compound  case  functional  remark  result
Al-substituted polar orthorhombic ZrO2 with Al on 6.25% of cation sites, having compensating vacancies on 1.56% and uncompensated vacancies on 3.12% of its O sites  stress-free, one quasi-random Zr30Al2O61 cell  r2SCAN+rVV10  -  average dynamical charge of Al, Born (transverse) 3.35 e; average dynamical charge of Zr, Born (transverse) 5.19 e; average dynamical charge of O, Born (transverse) -2.66 e
wurtzite AlN co-doped with Ca (8.33% of cation sites) and Ti (8.33% of cation sites)  (0001) film at +3% biaxial strain, one quasi-random Al40Ca4Ti4N48 cell  r2SCAN+rVV10  -  average Born dynamical charge of Al transverse to the c axis 2.60 e; mean transverse (Born) effective charge Z*_T of Al for displacement and polarization along c 2.79 e; average Born dynamical charge of Ca transverse to the c axis 2.11 e; mean transverse (Born) effective charge Z*_T of Ca for displacement and polarization along c 2.39 e; average Born dynamical charge of Ti transverse to the c axis 3.45 e; mean transverse (Born) effective charge Z*_T of Ti for displacement and polarization along c 4.00 e
wurtzite AlN containing 16.7 at.% indium relative to total cations  (0001) film at +3% biaxial strain, one quasi-random Al40In8N48 cell  r2SCAN+rVV10  -  average Born dynamical charge of Al transverse to the c axis 2.57 e; mean transverse (Born) effective charge Z*_T of Al for displacement and polarization along c 2.72 e; average Born dynamical charge of In transverse to the c axis 2.67 e; mean transverse (Born) effective charge Z*_T of In for displacement and polarization along c 2.99 e; average Born dynamical charge of N transverse to the c axis -2.59 e; mean transverse (Born) effective charge Z*_T of N for displacement and polarization along c -2.77 e
t-HfO2:Al (P42/nmc) with 6.25% Al on the cation sublattice and 1.56% charge-compensating V_O on the O sublattice  clamped to the polar phase's (001) plane at +2% biaxial strain, in its own lowest orientation, one quasi-random Hf30Al2O63 cell  r2SCAN+rVV10  the tetragonal cell is distorted, and is tetragonal only on average  average dynamical charge of Al, Born (transverse) 3.09 e; average dynamical charge of Hf, Born (transverse) 5.14 e; average dynamical charge of O, Born (transverse) -2.54 e
wurtzite AlN co-doped with Ca (16.7% of cation sites) and Ti (16.7% of cation sites)  (0001) film at +2% biaxial strain, one quasi-random Al32Ca8Ti8N48 cell  r2SCAN+rVV10  -  average Born dynamical charge of Al transverse to the c axis 2.68 e; mean transverse (Born) effective charge Z*_T of Al for displacement and polarization along c 2.81 e; average Born dynamical charge of Ca transverse to the c axis 2.17 e; mean transverse (Born) effective charge Z*_T of Ca for displacement and polarization along c 2.30 e; average Born dynamical charge of Ti transverse to the c axis 3.38 e; mean transverse (Born) effective charge Z*_T of Ti for displacement and polarization along c 3.65 e
wurtzite Al0.67Sc0.33N containing 16.7 at.% gallium relative to total cations  (0001) film at -2% biaxial strain, one quasi-random Al24Sc16Ga8N48 cell  r2SCAN+rVV10  -  average Born dynamical charge of Al transverse to the c axis 2.64 e; mean transverse (Born) effective charge Z*_T of Al for displacement and polarization along c 2.71 e; average Born dynamical charge of Sc transverse to the c axis 3.04 e; mean transverse (Born) effective charge Z*_T of Sc for displacement and polarization along c 3.19 e; average Born dynamical charge of Ga transverse to the c axis 2.63 e; mean transverse (Born) effective charge Z*_T of Ga for displacement and polarization along c 2.83 e
wurtzite Al0.67Sc0.33N with Ca on 8.33% of the cation sites and Si on 8.33% of the cation sites  stress-free, one quasi-random Al24Sc16Si4Ca4N48 cell  r2SCAN+rVV10  -  average Born dynamical charge of Al transverse to the c axis 2.67 e; mean transverse (Born) effective charge Z*_T of Al for displacement and polarization along c 2.74 e; average Born dynamical charge of Sc transverse to the c axis 2.99 e; mean transverse (Born) effective charge Z*_T of Sc for displacement and polarization along c 3.27 e; average Born dynamical charge of Si transverse to the c axis 3.21 e; mean transverse (Born) effective charge Z*_T of Si for displacement and polarization along c 3.34 e
wurtzite Al0.67Sc0.33N with Si on 18.8% of the cation sites and compensating vacancies on 6.25% of the cation sites  stress-free, one quasi-random Al20Sc16Si9N48 cell  r2SCAN+rVV10  -  average Born dynamical charge of Al transverse to the c axis 2.67 e; mean transverse (Born) effective charge Z*_T of Al for displacement and polarization along c 2.75 e; average Born dynamical charge of Sc transverse to the c axis 3.08 e; mean transverse (Born) effective charge Z*_T of Sc for displacement and polarization along c 3.28 e; average Born dynamical charge of Si transverse to the c axis 3.33 e; mean transverse (Born) effective charge Z*_T of Si for displacement and polarization along c 3.49 e
wurtzite AlN co-doped with Zn (16.7% of cation sites) and Ti (16.7% of cation sites)  (0001) film at -2% biaxial strain, one quasi-random Al32Zn8Ti8N48 cell  r2SCAN+rVV10  -  average Born dynamical charge of Al transverse to the c axis 2.67 e; mean transverse (Born) effective charge Z*_T of Al for displacement and polarization along c 2.78 e; average Born dynamical charge of Zn transverse to the c axis 1.78 e; mean transverse (Born) effective charge Z*_T of Zn for displacement and polarization along c 1.98 e; average Born dynamical charge of Ti transverse to the c axis 3.56 e; mean transverse (Born) effective charge Z*_T of Ti for displacement and polarization along c 3.76 e
wurtzite AlN containing 8.33 at.% lanthanum relative to total cations  (0001) film at -3% biaxial strain, one quasi-random Al44La4N48 cell  r2SCAN+rVV10  -  average Born dynamical charge of Al transverse to the c axis 2.57 e; mean transverse (Born) effective charge Z*_T of Al for displacement and polarization along c 2.71 e; average Born dynamical charge of La transverse to the c axis 3.84 e; mean transverse (Born) effective charge Z*_T of La for displacement and polarization along c 3.99 e; average Born dynamical charge of N transverse to the c axis -2.67 e; mean transverse (Born) effective charge Z*_T of N for displacement and polarization along c -2.81 e
wurtzite AlN with Ga on 8.33% of the cation sites and Gd on 8.33% of the cation sites  stress-free, one quasi-random Al40Ga4Gd4N48 cell  r2SCAN+rVV10  -  average Born dynamical charge of Al transverse to the c axis 2.57 e; mean transverse (Born) effective charge Z*_T of Al for displacement and polarization along c 2.71 e; average Born dynamical charge of Ga transverse to the c axis 2.60 e; mean transverse (Born) effective charge Z*_T of Ga for displacement and polarization along c 2.74 e; average Born dynamical charge of Gd transverse to the c axis 3.17 e; mean transverse (Born) effective charge Z*_T of Gd for displacement and polarization along c 3.26 e
polar orthorhombic (Pca21) Hf0.5Zr0.5O2 with Al on 3.12% of the cation sites and F on 1.56% of the anion sites  stress-free, one quasi-random Zr16Hf15AlO63F cell  r2SCAN+rVV10  -  average dynamical charge of Al, Born (transverse) 3.41 e; average dynamical charge of Hf, Born (transverse) 5.23 e; average dynamical charge of Zr, Born (transverse) 5.30 e; average dynamical charge of O, Born (transverse) -2.62 e; average dynamical charge of F, Born (transverse) -1.48 e
t-ZrO2:Al (P42/nmc) with 18.8% Al on the cation sublattice and 4.69% charge-compensating V_O on the O sublattice  stress-free, one quasi-random Zr26Al6O61 cell  r2SCAN+rVV10  the tetragonal cell is distorted, and is tetragonal only on average  average dynamical charge of Al, Born (transverse) 3.26 e; average dynamical charge of Zr, Born (transverse) 5.18 e; average dynamical charge of O, Born (transverse) -2.53 e
tetragonal P42/nmc phase of Hf0.5Zr0.5O2 with Al (12.5% of cation sites) and Si (6.25% of cation sites), charge-balanced by vacancies on 3.12% of the O sublattice  stress-free, one quasi-random Hf13Zr13Al4Si2O62 cell  r2SCAN+rVV10  the tetragonal cell is distorted, and is tetragonal only on average  average dynamical charge of Al, Born (transverse) 3.21 e; average dynamical charge of Hf, Born (transverse) 5.10 e; average dynamical charge of Zr, Born (transverse) 5.20 e; average dynamical charge of Si, Born (transverse) 3.67 e; average dynamical charge of O, Born (transverse) -2.49 e
wurtzite AlN co-doped with Zn (8.33% of cation sites) and Si (8.33% of cation sites)  (0001) film at -3% biaxial strain, one quasi-random Al40Zn4Si4N48 cell  r2SCAN+rVV10  -  average Born dynamical charge of Al transverse to the c axis 2.55 e; mean transverse (Born) effective charge Z*_T of Al for displacement and polarization along c 2.68 e; average Born dynamical charge of Zn transverse to the c axis 1.65 e; mean transverse (Born) effective charge Z*_T of Zn for displacement and polarization along c 1.88 e; average Born dynamical charge of Si transverse to the c axis 3.08 e; mean transverse (Born) effective charge Z*_T of Si for displacement and polarization along c 3.33 e
wurtzite Al0.67Sc0.33N with Ge on 6.25% of the cation sites and compensating vacancies on 2.08% of the cation sites  stress-free, one quasi-random Al28Sc16Ge3N48 cell  r2SCAN+rVV10  -  average Born dynamical charge of Al transverse to the c axis 2.65 e; mean transverse (Born) effective charge Z*_T of Al for displacement and polarization along c 2.75 e; average Born dynamical charge of Sc transverse to the c axis 3.03 e; mean transverse (Born) effective charge Z*_T of Sc for displacement and polarization along c 3.29 e; average Born dynamical charge of Ge transverse to the c axis 3.18 e; mean transverse (Born) effective charge Z*_T of Ge for displacement and polarization along c 3.39 e
wurtzite AlN with Ca on 8.33% of the cation sites and Si on 8.33% of the cation sites  (0001) film at +1% biaxial strain, one quasi-random Al40Ca4Si4N48 cell  r2SCAN+rVV10  -  average Born dynamical charge of Al transverse to the c axis 2.56 e; mean transverse (Born) effective charge Z*_T of Al for displacement and polarization along c 2.70 e; average Born dynamical charge of Ca transverse to the c axis 2.14 e; mean transverse (Born) effective charge Z*_T of Ca for displacement and polarization along c 2.22 e; average Born dynamical charge of Si transverse to the c axis 3.10 e; mean transverse (Born) effective charge Z*_T of Si for displacement and polarization along c 3.31 e
wurtzite Al0.75Sc0.25N co-doped with Zn (4.17% of cation sites) and Si (4.17% of cation sites)  stress-free, one quasi-random Al32Sc12Si2Zn2N48 cell  r2SCAN+rVV10  -  average Born dynamical charge of Al transverse to the c axis 2.62 e; mean transverse (Born) effective charge Z*_T of Al for displacement and polarization along c 2.75 e; average Born dynamical charge of Si transverse to the c axis 3.22 e; mean transverse (Born) effective charge Z*_T of Si for displacement and polarization along c 3.35 e; average Born dynamical charge of Sc transverse to the c axis 3.00 e; mean transverse (Born) effective charge Z*_T of Sc for displacement and polarization along c 3.26 e
wurtzite Al0.75Sc0.25N co-doped with Zn (2.08% of cation sites) and Zr (2.08% of cation sites)  stress-free, one quasi-random Al34Sc12ZrZnN48 cell  r2SCAN+rVV10  -  average Born dynamical charge of Al transverse to the c axis 2.61 e; mean transverse (Born) effective charge Z*_T of Al for displacement and polarization along c 2.73 e; average Born dynamical charge of Sc transverse to the c axis 3.01 e; mean transverse (Born) effective charge Z*_T of Sc for displacement and polarization along c 3.27 e; average Born dynamical charge of Zn transverse to the c axis 1.81 e; mean transverse (Born) effective charge Z*_T of Zn for displacement and polarization along c 1.90 e
w-Al0.75Sc0.25N with 6.25% Zr and 2.08% compensating vacancies on the cation sublattice  (0001) film at 0% biaxial strain, one quasi-random Al32Sc12Zr3N48 cell  r2SCAN+rVV10  -  average Born dynamical charge of Al transverse to the c axis 2.65 e; mean transverse (Born) effective charge Z*_T of Al for displacement and polarization along c 2.76 e; average Born dynamical charge of Sc transverse to the c axis 3.01 e; mean transverse (Born) effective charge Z*_T of Sc for displacement and polarization along c 3.37 e; average Born dynamical charge of Zr transverse to the c axis 3.87 e; mean transverse (Born) effective charge Z*_T of Zr for displacement and polarization along c 4.64 e
wurtzite AlN co-doped with Zn (16.7% of cation sites) and Zr (16.7% of cation sites)  (0001) film at 0% biaxial strain, one quasi-random Al32Zn8Zr8N48 cell  r2SCAN+rVV10  -  average Born dynamical charge of Al transverse to the c axis 2.64 e; mean transverse (Born) effective charge Z*_T of Al for displacement and polarization along c 2.77 e; average Born dynamical charge of Zn transverse to the c axis 1.83 e; mean transverse (Born) effective charge Z*_T of Zn for displacement and polarization along c 1.96 e; average Born dynamical charge of Zr transverse to the c axis 3.93 e; mean transverse (Born) effective charge Z*_T of Zr for displacement and polarization along c 4.31 e
polar orthorhombic Pca2_1 phase of HfO2 with 12.5% of its cations replaced by Al plane by plane in adjacent planes normal to its a axis and 3.12% of its O sites vacant for charge compensation  stress-free, Hf28Al4O62 cell  r2SCAN+rVV10  -  average dynamical charge of Al, Born (transverse) 3.24 e; average dynamical charge of Hf, Born (transverse) 5.10 e; average dynamical charge of O, Born (transverse) -2.51 e
w-AlN with 6.25% Hf and 2.08% compensating vacancies on the cation sublattice  (0001) film at -1% biaxial strain, one quasi-random Al44Hf3N48 cell  r2SCAN+rVV10  -  average Born dynamical charge of Al transverse to the c axis 2.56 e; mean transverse (Born) effective charge Z*_T of Al for displacement and polarization along c 2.70 e; average Born dynamical charge of Hf transverse to the c axis 3.51 e; mean transverse (Born) effective charge Z*_T of Hf for displacement and polarization along c 3.97 e; average Born dynamical charge of N transverse to the c axis -2.56 e; mean transverse (Born) effective charge Z*_T of N for displacement and polarization along c -2.72 e
w-Al0.75Sc0.25N with 6.25% Hf and 2.08% compensating vacancies on the cation sublattice  (0001) film at -3% biaxial strain, one quasi-random Al32Sc12Hf3N48 cell  r2SCAN+rVV10  -  average Born dynamical charge of Al transverse to the c axis 2.63 e; mean transverse (Born) effective charge Z*_T of Al for displacement and polarization along c 2.72 e; average Born dynamical charge of Sc transverse to the c axis 3.05 e; mean transverse (Born) effective charge Z*_T of Sc for displacement and polarization along c 3.27 e; average Born dynamical charge of Hf transverse to the c axis 3.68 e; mean transverse (Born) effective charge Z*_T of Hf for displacement and polarization along c 4.50 e
t-ZrO2:Al (P42/nmc) with 6.25% Al on the cation sublattice and 1.56% charge-compensating V_O on the O sublattice  clamped to the polar phase's (001) plane at 0% biaxial strain, in its own lowest orientation, one quasi-random Zr30Al2O63 cell  r2SCAN+rVV10  -  average dynamical charge of Al, Born (transverse) 3.26 e; average dynamical charge of Zr, Born (transverse) 5.33 e; average dynamical charge of O, Born (transverse) -2.64 e
wurtzite Al0.75Sc0.25N with Ca on 4.17% of the cation sites and Si on 4.17% of the cation sites  stress-free, one quasi-random Al32Sc12Si2Ca2N48 cell  r2SCAN+rVV10  -  average Born dynamical charge of Al transverse to the c axis 2.62 e; mean transverse (Born) effective charge Z*_T of Al for displacement and polarization along c 2.74 e; average Born dynamical charge of Si transverse to the c axis 3.23 e; mean transverse (Born) effective charge Z*_T of Si for displacement and polarization along c 3.28 e; average Born dynamical charge of Sc transverse to the c axis 2.99 e; mean transverse (Born) effective charge Z*_T of Sc for displacement and polarization along c 3.26 e
wurtzite Al0.67Sc0.33N with substitutional Mg (2.08% of cations) and substitutional O (2.08% of anions)  stress-free, one quasi-random Al31Sc16MgN47O cell  r2SCAN+rVV10  -  average Born dynamical charge of Al transverse to the c axis 2.63 e; mean transverse (Born) effective charge Z*_T of Al for displacement and polarization along c 2.76 e; average Born dynamical charge of Sc transverse to the c axis 3.00 e; mean transverse (Born) effective charge Z*_T of Sc for displacement and polarization along c 3.25 e; average Born dynamical charge of Mg transverse to the c axis 1.87 e; mean transverse (Born) effective charge Z*_T of Mg for displacement and polarization along c 2.00 e
wurtzite AlN with Mg on 4.17% of the cation sites and Zr on 4.17% of the cation sites  stress-free, one quasi-random Al44Mg2Zr2N48 cell  r2SCAN+rVV10  -  average Born dynamical charge of Al transverse to the c axis 2.55 e; mean transverse (Born) effective charge Z*_T of Al for displacement and polarization along c 2.71 e; average Born dynamical charge of Mg transverse to the c axis 1.84 e; mean transverse (Born) effective charge Z*_T of Mg for displacement and polarization along c 1.94 e; average Born dynamical charge of Zr transverse to the c axis 3.67 e; mean transverse (Born) effective charge Z*_T of Zr for displacement and polarization along c 4.14 e
wurtzite AlN co-doped with Zn (12.5% of cation sites) and Hf (12.5% of cation sites)  stress-free, one quasi-random Al36Zn6Hf6N48 cell  r2SCAN+rVV10  -  average Born dynamical charge of Al transverse to the c axis 2.61 e; mean transverse (Born) effective charge Z*_T of Al for displacement and polarization along c 2.76 e; average Born dynamical charge of Hf transverse to the c axis 3.56 e; mean transverse (Born) effective charge Z*_T of Hf for displacement and polarization along c 4.13 e; average Born dynamical charge of Zn transverse to the c axis 1.81 e; mean transverse (Born) effective charge Z*_T of Zn for displacement and polarization along c 1.95 e
wurtzite Al0.67Sc0.33N with P on 8.33% of the anion sites  stress-free, one quasi-random Al32Sc16P4N44 cell  r2SCAN+rVV10  -  average Born dynamical charge of Al transverse to the c axis 2.67 e; mean transverse (Born) effective charge Z*_T of Al for displacement and polarization along c 2.70 e; average Born dynamical charge of Sc transverse to the c axis 3.05 e; mean transverse (Born) effective charge Z*_T of Sc for displacement and polarization along c 3.47 e; average Born dynamical charge of N transverse to the c axis -2.86 e; mean transverse (Born) effective charge Z*_T of N for displacement and polarization along c -2.96 e
AlN (wurtzite, overall cation-site occupancy: Mg 12.5%, Zr 12.5%, dopants in full columns along c)  stress-free, Al36Mg6Zr6N48 cell  r2SCAN+rVV10  -  average Born dynamical charge of Al transverse to the c axis 2.59 e; mean transverse (Born) effective charge Z*_T of Al for displacement and polarization along c 2.68 e; average Born dynamical charge of Zr transverse to the c axis 3.77 e; mean transverse (Born) effective charge Z*_T of Zr for displacement and polarization along c 4.31 e; average Born dynamical charge of Mg transverse to the c axis 1.86 e; mean transverse (Born) effective charge Z*_T of Mg for displacement and polarization along c 2.18 e
ZrO2:Al (Pca2₁, Al on 12.5% of cation sites, 3.12% of O sites vacant for charge balance), dopants filling adjacent (010) cation planes in turn  stress-free, Zr28Al4O62 cell  r2SCAN+rVV10  the polar phase is strongly distorted  average dynamical charge of Al, Born (transverse) 3.28 e; average dynamical charge of Zr, Born (transverse) 5.27 e; average dynamical charge of O, Born (transverse) -2.59 e